Relaxed structures from a DFT study of these cases:
- a Si dangling bond (backed by two Si and one O) with added F near the interface of Al-doped HfO2/SiO2 on Si(001)
- a Si dangling bond (backed by two Si and one O) near the interface of Al-doped HfO2/SiO2 on Si(001)

They can include metastable forms and reference structures, such as a clean host or a free molecule. Learned potentials proposed many of the starting structures, and made any amorphous part.

A periodic cell (Al4FH4Hf30O130Si122, charge +1), relaxed in HSE06:
291
Lattice="10.8885 0 0 0 10.8885 0 1.0586 -0.7859 38.2747" pbc="T T T"
O 2.952 2.835 0.163
Si 9.391 9.219 0.267
Si 1.946 1.579 0.38
Si 9.94 4.274 0.458
Si 1.218 6.52 0.521
Si 7.241 6.947 0.543
Si 6.445 0.784 0.56
Si 4.797 9.955 0.644
Si 4.093 3.874 0.654
Si 0.214 2.632 1.654
Si 0.095 8.168 1.713
Si 8.306 10.795 1.683
Si 2.97 -0.014 1.765
Si 5.623 2.601 1.841
Si 8.4 5.397 1.831
Si 2.866 5.45 1.837
Si 5.677 8.144 1.821
Si 9.704 1.297 3.007
Si 1.542 9.493 3.042
Si 1.521 4.002 3.13
Si 7 4.022 3.111
Si 4.262 6.806 3.139
Si 4.221 1.326 3.224
Si 9.703 6.82 3.17
Si 7.045 9.461 3.194
Si 0.184 -0.034 4.407
Si 8.377 2.669 4.426
Si 0.196 5.434 4.45
Si 5.607 -0.065 4.483
Si 2.873 2.694 4.544
Si 5.632 5.406 4.46
Si 2.889 8.16 4.472
Si 8.365 8.124 4.57
Si 6.949 1.348 5.764
Si 4.267 4.066 5.836
Si 9.69 4.102 5.772
Si 1.554 6.772 5.832
Si 9.757 9.514 5.839
Si 1.506 1.301 5.851
Si 6.972 6.758 5.869
Si 4.251 9.489 5.868
Si 8.275 -0.039 7.085
Si 11.071 2.781 7.117
Si 2.9 -0.031 7.234
Si 5.623 2.693 7.175
Si 2.925 5.42 7.193
Si 8.349 5.405 7.209
Si 5.619 8.123 7.226
Si 11.079 8.119 7.205
Si 9.395 1.625 8.245
Si 6.947 4.07 8.549
Si 4.3 1.323 8.568
Si 1.576 4.05 8.553
Si 4.292 6.729 8.583
Si 9.733 6.757 8.575
Si 1.642 9.366 8.571
Si 7.014 9.504 8.555
F 10.402 0.596 9.228
Si 5.671 -0.036 9.929
Si 2.937 2.676 9.919
Si 8.265 2.728 9.933
Si 11.133 5.408 9.919
Si 8.376 8.137 9.919
Si 5.635 5.395 9.95
Si 2.966 8.054 9.963
Si 0.508 10.487 10.26
Si 9.778 3.99 11.2
Si 1.668 1.286 11.347
Si 7.037 1.279 11.346
Si 4.308 4.006 11.32
Si 1.593 6.735 11.349
Si 7.012 6.775 11.271
Si 4.319 9.463 11.255
Si 9.708 9.38 11.437
Si 8.448 5.386 12.509
Si 11.059 2.586 12.599
Si 5.618 8.113 12.646
Si 3.037 -0.066 12.659
Si 5.689 2.661 12.699
Si 2.984 5.384 12.69
Si 8.375 -0.073 12.784
Si 11.11 8.057 12.754
Si 1.563 3.971 13.883
Si 7.084 4.125 13.917
Si 9.704 6.68 14.017
Si 1.614 9.499 13.989
Si 4.352 1.281 14.069
Si 9.749 1.306 14.133
Si 4.32 6.746 14.107
Si 6.932 9.435 14.085
Si 10.909 5.08 15.226
Si 6.236 5.886 15.223
Si 7.896 7.611 15.175
Si 0.607 0.236 15.35
Si 2.763 2.512 15.251
Si 8.594 3.014 15.307
Si 3.063 8.3 15.377
Si 5.305 10.52 15.462
O 1.668 1.401 15.753
O 9.793 4.025 15.765
O 4.19 9.383 15.837
H 3.348 3.195 16.429
O 0.849 5.607 16.507
H 8.241 7.943 16.572
O 7.788 2.648 16.669
O 2.284 7.764 16.702
O 6.123 5.397 16.774
O 11.171 10.429 16.782
O 5.724 0.262 16.879
Si 1.197 6.843 17.478
O 9.7 1.4 17.802
O 10.711 7.614 17.803
Si 8.298 2.123 18.119
Si 10.509 0.064 18.157
O 4.037 5.131 18.234
Si 5.587 5.567 18.283
Si 6.015 0.092 18.475
O 7.223 1.131 18.737
O 6.539 9.485 18.725
O 9.528 9.785 18.663
O 5.728 7.076 18.806
O 1.79 6.289 18.859
O 8.291 7.551 18.962
Si 9.758 8.21 18.963
O 8.549 3.274 19.217
O 6.362 4.609 19.304
O 0.658 0.404 19.357
O 4.796 0.451 19.443
Si 2.93 5.282 19.396
Si 6.82 8.08 19.441
O 2.276 3.827 19.71
Si 7.572 4.088 20.214
O 10.451 8.059 20.404
O 3.6 5.893 20.73
O 8.489 5.304 20.799
Si 11.13 0.745 20.889
O 9.501 0.962 20.946
O 6.756 8.141 21.047
Si 2.241 3.089 21.149
O 6.823 0.182 21.319
O 0.928 2.136 21.339
Hf 4.835 0.707 21.424
O 3.549 2.234 21.449
O 6.925 3.232 21.437
Si 8.284 0.441 21.854
O 0.614 10.395 21.859
Si 9.083 5.671 22.246
O 1.885 7.89 22.192
Hf 10.867 8.566 22.229
O 3.823 10.163 22.213
O 2.076 4.279 22.266
O 10.634 5.423 22.526
Hf 2.967 6.318 22.532
Al 7.596 8.465 22.495
O 8.818 9.849 22.51
O 8.952 7.289 22.639
O 8.105 1.319 23.226
O 8.153 4.8 23.281
O 5.286 1.534 23.399
Hf 6.793 2.948 23.406
O 4.172 7.551 23.511
Al 0.828 4.439 23.575
Hf 2.886 9.335 23.669
O 6.933 8.879 24.073
O 0.768 8.771 24.239
O 5.137 3.824 24.334
O 1.877 5.761 24.278
O 10.38 3.754 24.601
Hf 8.516 -0.297 24.68
O 2.688 0.355 24.669
O 10.28 0.575 24.67
O 2.001 3.174 24.663
Hf 3.842 2.146 24.783
Hf 5.541 7.841 25.242
Hf 8.734 5.037 25.254
O 6.919 6.119 25.298
O 7.52 3.362 25.377
O 3.942 9.197 25.436
Hf 11.205 2.07 25.456
O 10.175 6.269 25.794
O 7.578 0.798 25.892
O 4.293 6.198 25.926
Hf 11.011 8.12 26.031
O 9.275 9.265 26.03
Hf 2.468 5.16 26.088
Hf 5.701 4.684 26.153
O 4.449 1.239 26.476
O 3.853 3.707 26.622
Hf 2.984 -0.262 26.724
O 1.612 1.435 26.854
O 1.524 6.747 27.017
O 6.261 8.437 27.02
O 1.429 9.283 27.121
Hf 8.066 2.205 27.2
O 10.08 2.191 27.185
O 0.953 4.233 27.15
O 8.664 4.599 27.351
O 6.249 3.198 27.593
O 6.098 5.802 27.916
O 10.01 7.65 27.88
Hf 10.407 5.621 28.001
Hf 8.72 9.243 28.042
O 3.817 9.046 28.232
Hf 4.428 2.339 28.339
O 7.938 0.32 28.35
Hf 0.981 2.57 28.505
O 3.085 0.727 28.62
Hf 5.603 7.636 28.735
Hf 2.026 7.94 28.663
O 3.603 6.575 29.026
O 2.773 3.36 29.114
O 10.21 9.98 29.073
Hf 7.092 4.662 29.202
O 7.632 8.215 29.337
O 7.946 2.776 29.434
O 5.416 0.892 29.507
O 10.823 4.05 29.479
O 11.65 6.538 29.607
O 5.208 3.85 29.833
O 8.91 5.724 29.773
Hf 3.845 -0.6 29.935
Hf 7.397 1.022 30.094
O 1.864 9.436 30.139
Hf 3.593 4.984 30.228
O 11.721 1.494 30.306
O 6.447 6.285 30.451
O 5.049 8.651 30.483
Al 8.077 7.065 30.737
Hf 10.951 -0.436 30.767
Hf 10.921 5.32 31.042
O 8.909 0.156 31.16
O 1.964 4.825 31.463
O 3.815 -0.097 31.824
O 6.557 0.286 31.847
O 4.036 6.119 31.82
Al 1.217 2.19 31.917
O 9.47 6.605 32.033
O 7.484 8.229 31.999
O 10.101 9.15 32.242
Hf 5.433 7.599 32.259
O 10.877 3.452 32.378
O 0.925 7.041 32.54
O 11.463 0.655 32.645
O 2.761 2.463 32.641
Si 5.148 -0.016 32.685
Hf 7.967 9.997 32.758
Si 10.376 7.683 32.9
O 7.289 3.447 33.157
O 6.279 6.041 33.218
Hf 2.546 6.007 33.252
O 5.673 9.451 33.258
O 3.518 7.981 33.37
O 5.111 1.361 33.507
O 4.697 3.909 33.535
O 9.163 1.424 33.618
Si 3.945 2.475 33.714
Si 6.192 4.55 33.752
Si 10.687 0.939 34.044
Si 10.957 3.711 34.043
Si 8.302 2.725 34.221
O 1.067 4.909 34.229
O 10.109 7.968 34.497
O 9.426 3.851 34.584
O 3.489 -0.455 34.678
O 7.606 -0.462 34.689
O 11.413 2.249 34.663
Si 3.207 8.846 34.715
O 10.66 -0.355 34.985
O 3.471 5.849 35.012
O 1.625 8.63 34.993
O 3.504 2.111 35.245
O 6.6 4.583 35.304
O 7.493 2.059 35.44
Si 11.012 9 35.421
Si 7.071 0.534 35.841
Si 3.883 0.639 35.837
O 4.036 8.215 35.947
O 5.466 0.477 36.167
Si 3.9 6.639 36.324
Si 6.364 4.964 36.823
O 5.301 6.161 36.964
O 10.847 8.902 37.019
O 2.906 0.271 37.097
O 7.831 0.243 37.247
H 10.339 2.945 37.52
O 7.745 5.44 37.479
O 2.803 6.524 37.493
H 5.575 8.844 37.507
O 5.842 3.653 37.584
O 1.232 4.596 38.267
O 9.355 7.268 38.27

A periodic cell (Al4FH4Hf30O130Si122, charge -1), relaxed in HSE06:
291
Lattice="10.8885 0 0 0 10.8885 0 1.0586 -0.7859 38.2747" pbc="T T T"
O 3.004 2.785 0.118
Si 9.412 9.178 0.299
Si 1.979 1.55 0.405
Si 9.973 4.255 0.47
Si 1.234 6.484 0.532
Si 6.48 0.756 0.579
Si 7.275 6.92 0.574
Si 4.113 3.841 0.661
Si 4.844 9.928 0.654
Si 0.247 2.615 1.658
Si 0.115 8.112 1.738
Si 8.333 10.762 1.698
Si 5.662 2.581 1.849
Si 2.887 5.419 1.845
Si 5.717 8.124 1.848
Si 3.019 10.845 1.776
Si 8.441 5.37 1.858
Si 9.732 1.275 2.997
Si 1.575 9.459 3.022
Si 1.557 3.967 3.146
Si 7.041 3.988 3.141
Si 4.274 1.3 3.248
Si 4.29 6.776 3.151
Si 9.719 6.785 3.231
Si 7.1 9.416 3.234
Si 0.223 -0.056 4.352
Si 5.669 -0.092 4.516
Si 8.411 2.621 4.463
Si 0.21 5.356 4.488
Si 5.672 5.387 4.479
Si 2.905 8.128 4.479
Si 2.917 2.67 4.559
Si 8.456 8.15 4.65
Si 1.538 1.277 5.843
Si 7.004 1.304 5.841
Si 4.311 4.042 5.847
Si 1.585 6.705 5.833
Si 9.73 4.011 5.855
Si 7.021 6.742 5.871
Si 4.284 9.455 5.869
Si 9.875 9.58 5.963
F 10.991 10.706 7.034
Si 2.927 -0.072 7.222
Si 8.308 -0.057 7.207
Si 5.649 2.667 7.196
Si 11.079 2.659 7.218
Si 2.953 5.382 7.198
Si 8.354 5.353 7.226
Si 0.221 8.011 7.212
Si 5.625 8.074 7.225
Si 1.576 4.031 8.543
Si 4.298 1.3 8.566
Si 9.69 1.285 8.572
Si 6.994 3.999 8.584
Si 4.27 6.727 8.593
Si 9.727 6.711 8.587
Si 1.551 9.417 8.57
Si 6.978 9.471 8.56
Si 11.057 -0.096 9.923
Si 5.659 -0.049 9.943
Si 8.349 2.633 9.933
Si 2.918 2.664 9.914
Si 5.637 5.367 9.931
Si 11.127 5.377 9.931
Si 2.911 8.095 9.934
Si 8.358 8.127 9.911
Si 1.542 1.273 11.237
Si 9.746 3.988 11.219
Si 4.276 9.463 11.246
Si 7.017 1.296 11.35
Si 4.281 4.009 11.303
Si 1.571 6.755 11.329
Si 6.985 6.774 11.256
Si 9.687 9.481 11.33
Si 8.416 5.398 12.501
Si 2.939 -0.048 12.577
Si 11.05 2.599 12.589
Si 5.589 8.12 12.63
Si 5.647 2.666 12.685
Si 2.956 5.394 12.672
Si 11.062 8.124 12.665
Si 8.338 -0.073 12.764
Si 1.542 3.981 13.879
Si 7.046 4.129 13.902
Si 4.276 1.274 14.01
Si 9.686 6.73 13.962
Si 1.57 9.512 13.954
Si 9.722 1.312 14.109
Si 4.295 6.749 14.092
Si 6.903 9.444 14.074
Si 2.725 2.505 15.236
Si 10.875 5.114 15.18
Si 6.219 5.9 15.204
Si 7.876 7.622 15.152
Si 0.573 0.245 15.325
Si 8.574 3.033 15.269
Si 3.027 8.313 15.335
Si 5.251 10.526 15.413
O 9.749 4.071 15.738
O 1.627 1.405 15.775
O 4.142 9.396 15.837
H 3.335 3.162 16.419
O 0.786 5.624 16.503
H 8.221 7.939 16.557
O 7.784 2.67 16.66
O 2.256 7.777 16.685
O 6.124 5.428 16.782
O 11.132 10.437 16.778
O 5.675 0.268 16.852
Si 1.169 6.859 17.445
O 9.685 1.423 17.843
O 10.697 7.643 17.819
Si 10.496 0.08 18.147
Si 8.272 2.142 18.099
O 4.026 5.15 18.238
Si 5.575 5.592 18.27
Si 5.986 0.109 18.428
O 7.185 1.154 18.718
O 6.518 9.511 18.733
O 9.518 9.813 18.702
O 1.761 6.301 18.839
O 5.706 7.094 18.83
O 8.274 7.576 18.992
Si 9.742 8.233 18.963
O 8.515 3.28 19.224
O 6.33 4.639 19.324
O 0.653 0.415 19.356
O 4.782 0.459 19.439
Si 2.904 5.306 19.374
Si 6.799 8.107 19.441
O 2.265 3.846 19.716
Si 7.546 4.103 20.208
O 10.432 8.071 20.417
O 3.559 5.919 20.724
O 8.471 5.31 20.808
Si 11.129 0.759 20.88
O 9.502 0.987 20.967
Si 2.24 3.104 21.147
O 6.732 8.173 21.056
O 6.819 0.21 21.332
O 0.934 2.144 21.347
Hf 4.831 0.721 21.399
O 6.903 3.251 21.446
O 3.553 2.258 21.458
Si 8.283 0.46 21.859
O 0.608 10.411 21.862
Si 9.069 5.681 22.247
O 1.877 7.909 22.203
Hf 10.855 8.584 22.222
O 3.817 10.184 22.216
O 2.07 4.288 22.275
O 10.621 5.433 22.533
Hf 2.954 6.328 22.525
Al 7.585 8.478 22.494
O 8.81 9.863 22.518
O 8.936 7.297 22.648
O 8.104 1.33 23.24
O 8.148 4.804 23.289
O 5.28 1.54 23.408
Hf 6.784 2.952 23.404
O 4.165 7.56 23.51
Al 0.819 4.451 23.575
Hf 2.881 9.345 23.661
O 6.928 8.886 24.079
O 0.762 8.783 24.249
O 5.131 3.833 24.339
O 1.864 5.771 24.283
O 10.379 3.759 24.607
Hf 8.516 -0.291 24.685
O 2.678 0.365 24.676
O 10.279 0.585 24.684
O 2.004 3.187 24.677
Hf 3.842 2.146 24.782
Hf 5.532 7.845 25.241
Hf 8.729 5.039 25.258
O 6.915 6.122 25.304
O 7.516 3.367 25.384
O 3.938 9.206 25.434
Hf 11.209 2.078 25.466
O 10.167 6.273 25.803
O 7.576 0.798 25.901
O 4.288 6.199 25.925
Hf 11.014 8.122 26.032
O 9.276 9.27 26.038
Hf 2.464 5.157 26.086
Hf 5.699 4.685 26.157
O 4.448 1.242 26.477
O 3.853 3.712 26.632
Hf 2.982 -0.26 26.728
O 1.609 1.438 26.868
O 1.526 6.749 27.016
O 6.248 8.435 27.021
O 1.43 9.285 27.125
Hf 8.065 2.207 27.207
O 10.078 2.195 27.192
O 0.951 4.235 27.155
O 8.66 4.599 27.358
O 6.249 3.197 27.596
O 6.096 5.801 27.918
O 10.017 7.656 27.889
Hf 10.405 5.625 28.013
Hf 8.732 9.252 28.053
O 3.818 9.043 28.235
Hf 4.429 2.338 28.344
O 7.94 0.323 28.36
Hf 0.98 2.575 28.52
O 3.092 0.721 28.623
Hf 5.603 7.636 28.741
Hf 2.027 7.939 28.667
O 3.605 6.574 29.029
O 2.776 3.357 29.117
O 10.222 9.992 29.074
Hf 7.096 4.664 29.204
O 7.637 8.218 29.337
O 7.948 2.778 29.439
O 5.42 0.892 29.509
O 10.825 4.054 29.486
O 11.654 6.536 29.608
O 5.212 3.846 29.833
O 8.911 5.729 29.769
Hf 3.852 -0.605 29.943
Hf 7.401 1.025 30.107
O 1.869 9.434 30.141
Hf 3.6 4.985 30.237
O 0.842 1.498 30.316
O 6.453 6.281 30.447
O 5.053 8.646 30.487
Al 8.081 7.065 30.743
Hf 10.954 -0.433 30.78
Hf 10.935 5.322 31.061
O 8.917 0.161 31.16
O 1.973 4.822 31.459
O 3.821 -0.106 31.829
O 6.557 0.273 31.845
O 4.043 6.118 31.821
Al 1.225 2.188 31.935
O 9.475 6.603 32.033
O 7.487 8.223 32.003
O 10.107 9.143 32.229
Hf 5.438 7.596 32.279
O 10.884 3.454 32.375
O 0.927 7.032 32.526
O 11.467 0.649 32.648
O 2.772 2.466 32.646
Si 5.149 -0.018 32.701
Hf 7.968 9.995 32.77
Si 10.384 7.682 32.904
O 7.295 3.443 33.155
O 6.282 6.034 33.219
Hf 2.559 6.012 33.269
O 5.686 9.449 33.262
O 3.529 7.986 33.365
O 5.125 1.375 33.486
O 4.704 3.91 33.549
O 9.173 1.424 33.616
Si 3.954 2.474 33.728
Si 6.204 4.545 33.773
Si 10.96 3.71 34.047
Si 10.69 0.931 34.055
Si 8.304 2.722 34.23
O 1.067 4.912 34.216
O 10.114 7.967 34.492
O 9.431 3.849 34.58
O 3.508 -0.455 34.668
O 7.622 -0.467 34.682
O 11.426 2.247 34.651
Si 3.212 8.848 34.721
O 10.664 -0.366 34.984
O 3.479 5.86 35.006
O 1.625 8.63 34.959
O 3.514 2.094 35.247
O 6.638 4.573 35.309
O 7.501 2.043 35.436
Si 11.02 8.988 35.443
Si 7.09 0.517 35.862
Si 3.891 0.624 35.863
O 4.035 8.21 35.944
O 5.482 0.46 36.14
Si 3.915 6.633 36.34
Si 6.389 4.95 36.843
O 5.335 6.162 36.92
O 10.87 8.872 37.024
O 2.917 0.236 37.101
O 7.857 0.22 37.243
H 10.361 2.922 37.534
O 7.766 5.414 37.497
O 2.823 6.497 37.493
H 5.638 8.822 37.51
O 5.833 3.642 37.569
O 1.258 4.57 38.227
O 9.38 7.232 38.248

A periodic cell (Al4FH4Hf30O130Si122, net moment 1 μB), relaxed in HSE06:
291
Lattice="10.8885 0 0 0 10.8885 0 1.0586 -0.7859 38.2747" pbc="T T T"
O 2.978 2.811 0.14
Si 9.404 9.206 0.278
Si 1.958 1.568 0.39
Si 9.954 4.264 0.466
Si 1.226 6.506 0.531
Si 6.46 0.776 0.57
Si 7.257 6.939 0.55
Si 4.101 3.863 0.655
Si 4.813 9.949 0.653
Si 0.228 2.622 1.659
Si 0.109 8.153 1.724
Si 8.323 10.786 1.686
Si 2.982 -0.024 1.773
Si 5.64 2.598 1.841
Si 2.875 5.436 1.842
Si 8.413 5.385 1.837
Si 5.692 8.135 1.824
Si 9.718 1.287 3.015
Si 1.532 3.989 3.134
Si 7.015 4.012 3.122
Si 4.275 6.795 3.142
Si 1.555 9.483 3.051
Si 4.244 1.318 3.226
Si 9.718 6.799 3.18
Si 7.062 9.452 3.192
Si 0.197 -0.044 4.412
Si 8.39 2.657 4.439
Si 5.633 -0.073 4.479
Si 2.887 2.683 4.542
Si 0.207 5.409 4.458
Si 5.644 5.397 4.463
Si 2.903 8.148 4.479
Si 8.375 8.112 4.568
Si 1.519 1.296 5.849
Si 6.961 1.337 5.782
Si 4.273 4.061 5.838
Si 9.704 4.082 5.799
Si 1.56 6.755 5.833
Si 9.76 9.506 5.837
Si 6.979 6.752 5.872
Si 4.275 9.487 5.863
Si 8.292 -0.054 7.095
Si 0.204 2.751 7.138
Si 2.911 -0.042 7.21
Si 5.628 2.687 7.176
Si 2.93 5.413 7.192
Si 8.354 5.4 7.212
Si 0.199 8.111 7.186
Si 5.629 8.119 7.224
Si 9.42 1.594 8.268
Si 6.932 4.083 8.549
Si 1.611 9.402 8.529
Si 4.295 1.318 8.56
Si 1.579 4.049 8.555
Si 4.284 6.741 8.577
Si 9.737 6.761 8.569
Si 7.014 9.503 8.556
F 10.286 0.626 9.409
Si 5.666 -0.037 9.92
Si 2.931 2.673 9.92
Si 8.246 2.741 9.911
Si 5.62 5.406 9.945
Si 11.13 5.408 9.91
Si 2.929 8.085 9.931
Si 8.376 8.141 9.922
Si 0.538 10.444 10.292
Si 9.762 3.996 11.187
Si 4.293 9.472 11.239
Si 1.656 1.29 11.343
Si 7.026 1.289 11.334
Si 4.298 4.012 11.314
Si 1.578 6.755 11.333
Si 7.002 6.782 11.264
Si 9.7 9.376 11.449
Si 8.438 5.392 12.501
Si 11.048 2.598 12.582
Si 5.6 8.12 12.627
Si 3.022 -0.054 12.651
Si 5.679 2.665 12.691
Si 2.967 5.394 12.672
Si 8.353 -0.074 12.768
Si 11.095 8.056 12.753
Si 1.547 3.98 13.871
Si 7.074 4.129 13.908
Si 9.694 6.677 14.017
Si 1.602 9.505 13.977
Si 4.344 1.285 14.063
Si 9.735 1.306 14.111
Si 4.307 6.751 14.092
Si 6.912 9.44 14.072
Si 2.746 2.516 15.235
Si 10.892 5.074 15.223
Si 6.223 5.893 15.207
Si 7.88 7.616 15.159
Si 0.595 0.242 15.332
Si 8.585 3.013 15.291
Si 3.051 8.308 15.361
Si 5.29 10.518 15.45
O 1.651 1.408 15.752
O 9.786 4.012 15.777
O 4.17 9.391 15.849
H 3.323 3.2 16.417
O 0.826 5.599 16.518
H 8.213 7.949 16.561
O 7.777 2.646 16.662
O 2.276 7.76 16.694
O 6.12 5.412 16.772
O 11.154 10.439 16.776
O 5.719 0.253 16.877
Si 1.189 6.843 17.465
O 9.686 1.406 17.821
O 10.708 7.621 17.808
Si 10.503 0.071 18.149
Si 8.282 2.132 18.109
O 4.034 5.141 18.237
Si 5.584 5.581 18.272
Si 6.009 0.097 18.464
O 7.201 1.151 18.744
O 6.547 9.499 18.746
O 9.529 9.793 18.678
O 5.721 7.088 18.812
O 1.781 6.296 18.857
O 8.289 7.556 18.978
Si 9.756 8.216 18.961
O 8.536 3.283 19.213
O 6.351 4.63 19.312
O 0.655 0.412 19.354
O 4.789 0.445 19.446
Si 2.922 5.293 19.388
Si 6.817 8.087 19.445
O 2.276 3.835 19.714
Si 7.563 4.097 20.208
O 10.447 8.062 20.409
O 3.587 5.902 20.731
O 8.486 5.306 20.802
Si 11.129 0.752 20.882
O 9.501 0.973 20.955
Si 2.242 3.095 21.149
O 6.749 8.143 21.055
O 6.821 0.19 21.331
O 0.93 2.14 21.342
Hf 4.833 0.71 21.415
O 6.918 3.242 21.439
O 3.55 2.241 21.457
Si 8.284 0.449 21.856
O 0.611 10.402 21.858
Si 9.08 5.675 22.246
O 1.885 7.897 22.198
Hf 10.865 8.574 22.223
O 3.821 10.17 22.218
O 2.076 4.282 22.271
O 10.631 5.425 22.53
Hf 2.964 6.321 22.529
Al 7.595 8.468 22.495
O 8.816 9.854 22.514
O 8.95 7.292 22.645
O 8.106 1.324 23.232
O 8.153 4.803 23.284
O 5.285 1.537 23.403
Hf 6.79 2.95 23.402
O 4.171 7.553 23.514
Al 0.826 4.442 23.575
Hf 2.885 9.337 23.668
O 6.933 8.881 24.076
O 0.768 8.777 24.243
O 5.136 3.829 24.335
O 1.874 5.764 24.281
O 10.381 3.755 24.604
Hf 8.518 -0.295 24.681
O 2.685 0.358 24.673
O 10.281 0.579 24.675
O 2.003 3.178 24.669
Hf 3.844 2.145 24.781
Hf 5.54 7.843 25.242
Hf 8.734 5.037 25.254
O 6.919 6.12 25.3
O 7.519 3.364 25.379
O 3.943 9.201 25.437
Hf 11.208 2.072 25.46
O 10.173 6.27 25.796
O 7.579 0.797 25.896
O 4.293 6.199 25.927
Hf 11.013 8.121 26.031
O 9.276 9.267 26.032
Hf 2.468 5.16 26.088
Hf 5.702 4.684 26.154
O 4.45 1.241 26.476
O 3.855 3.709 26.626
Hf 2.984 -0.261 26.726
O 1.612 1.437 26.861
O 1.526 6.749 27.016
O 6.26 8.437 27.021
O 1.431 9.284 27.123
Hf 8.066 2.206 27.202
O 10.08 2.193 27.187
O 0.954 4.235 27.152
O 8.663 4.599 27.354
O 6.25 3.197 27.593
O 6.099 5.802 27.916
O 10.01 7.652 27.882
Hf 10.406 5.623 28.005
Hf 8.723 9.246 28.045
O 3.82 9.044 28.233
Hf 4.429 2.339 28.34
O 7.939 0.321 28.354
Hf 0.981 2.573 28.511
O 3.09 0.724 28.621
Hf 5.604 7.636 28.738
Hf 2.028 7.939 28.664
O 3.605 6.574 29.026
O 2.776 3.358 29.115
O 10.214 9.984 29.072
Hf 7.095 4.663 29.202
O 7.634 8.216 29.338
O 7.949 2.777 29.435
O 5.418 0.892 29.507
O 10.825 4.053 29.481
O 11.652 6.539 29.606
O 5.211 3.847 29.832
O 8.911 5.727 29.77
Hf 3.85 -0.602 29.938
Hf 7.4 1.024 30.099
O 1.867 9.435 30.138
Hf 3.598 4.985 30.232
O 11.725 1.495 30.308
O 6.45 6.282 30.448
O 5.051 8.649 30.484
Al 8.079 7.065 30.739
Hf 10.952 -0.435 30.77
Hf 10.928 5.322 31.049
O 8.913 0.158 31.159
O 1.969 4.825 31.459
O 3.818 -0.101 31.825
O 6.557 0.279 31.845
O 4.039 6.12 31.819
Al 1.22 2.189 31.922
O 9.472 6.604 32.032
O 7.485 8.227 32.001
O 10.104 9.146 32.233
Hf 5.435 7.599 32.268
O 10.881 3.453 32.374
O 0.925 7.037 32.531
O 11.464 0.652 32.644
O 2.766 2.465 32.639
Si 5.149 -0.016 32.691
Hf 7.968 9.996 32.763
Si 10.379 7.683 32.899
O 7.29 3.445 33.153
O 6.28 6.038 33.216
Hf 2.552 6.01 33.258
O 5.679 9.451 33.26
O 3.523 7.985 33.366
O 5.117 1.37 33.494
O 4.698 3.911 33.538
O 9.166 1.426 33.614
Si 3.949 2.475 33.717
Si 6.197 4.548 33.759
Si 10.687 0.937 34.045
Si 10.958 3.711 34.042
Si 8.302 2.725 34.223
O 1.067 4.911 34.22
O 10.109 7.968 34.492
O 9.427 3.851 34.578
O 3.497 -0.453 34.67
O 7.613 -0.463 34.684
O 11.418 2.248 34.655
Si 3.207 8.849 34.715
O 10.658 -0.358 34.981
O 3.473 5.856 35.008
O 1.622 8.634 34.969
O 3.507 2.105 35.242
O 6.617 4.578 35.303
O 7.497 2.053 35.436
Si 11.013 8.997 35.426
Si 7.079 0.527 35.85
Si 3.885 0.634 35.847
O 4.028 8.215 35.946
O 5.472 0.472 36.151
Si 3.906 6.638 36.33
Si 6.376 4.962 36.828
O 5.32 6.169 36.936
O 10.859 8.89 37.016
O 2.909 0.258 37.096
O 7.84 0.232 37.244
H 10.356 2.934 37.524
O 7.757 5.432 37.48
O 2.814 6.507 37.494
H 5.597 8.845 37.511
O 5.833 3.655 37.574
O 1.242 4.586 38.257
O 9.372 7.255 38.257
